First-principles data

| Crystal | Space group | System | Functional | Remark | Result | experiment |
|---|---|---|---|---|---|---|
| Cu2TiSe2Te | Imm2 | (001) biaxial strain, ε = -3% | DFT-r2SCAN | - | harmonic average of the effective mass of holes over crystal directions 0.499 m₀; E(ε) − E(0) 8.422 meV/atom; mean in-plane normal stress in the tension-positive convention -1.839 GPa | - |
| tetragonal strontium hafnate | I4/mcm | +0.75% strain applied along the [110] axis | SCAN+rVV10 | doubtful | harmonic average of the effective mass of holes over crystal directions 2.169 m₀ | - |
| BiSbTe2O7 | C2/m | - | DFT-r2SCAN | doubtful | harmonic average of the effective mass of holes over crystal directions 1.455 m₀ | - |
| MgZrN2 | P3m1 | - | DFT-r2SCAN | doubtful | harmonic average of the effective mass of holes over crystal directions 0.578 m₀ | - |
| Cd3HgSe2Te2 | Amm2 | - | DFT-r2SCAN | - | harmonic average of the effective mass of holes over crystal directions 0.124 m₀; median photon energy hν for optical transitions 4.038 eV | - |
| In2Te3 | I41md | - | DFT-r2SCAN | - | harmonic average of the effective mass of holes over crystal directions 0.400 m₀ | In2Te3 (F-43m): hole mass 1.23 m_e (300 K) |
| C5H11NO2 | P2_1/c | - | rVV10 | doubtful | harmonic average of the effective mass of holes over crystal directions 4.637 m₀ | - |
| MgCd4Zn3S8 | P3m1 | - | GAM | - | harmonic average of the effective mass of holes over crystal directions 0.622 m₀ | - |
| carbon disulfide | Pnma | - | rVV10 | - | harmonic average of the effective mass of holes over crystal directions 1.521 m₀ | - |
| C5H12Cl2N4OZn | P-1 | at 1.5 GPa | rVV10 | doubtful: two programs disagree under rVV10 | harmonic average of the effective mass of holes over crystal directions 3.889 m₀ | - |
| Zr5SnN8 | F-43m | - | DFT-r2SCAN | doubtful | harmonic average of the effective mass of holes over crystal directions 0.691 m₀ | - |
| Sr5Ge3O8 | I4mm | - | DFT (LDA) | - | harmonic average of the effective mass of holes over crystal directions 1.204 m₀ | - |
| PbBrCl | Cmmm | - | DFT-PBEsol | - | harmonic average of the effective mass of holes over crystal directions 0.992 m₀ | - |
| CaSnO2 | Pmmn | - | r2SCAN+rVV10 | - | harmonic average of the effective mass of holes over crystal directions 0.738 m₀; median photon energy hν for optical transitions 1.448 eV | - |
| Na2TaNbO6 | Imm2 | - | DFT-PBEsol | doubtful | harmonic average of the effective mass of holes over crystal directions 1.635 m₀ | - |
| Sr2CaNBi | P4/mmm | - | DFT-r2SCAN | - | harmonic average of the effective mass of holes over crystal directions 0.160 m₀; maximum zone-centre phonon frequency ω_max of the modelled cell 393.5 1/cm | - |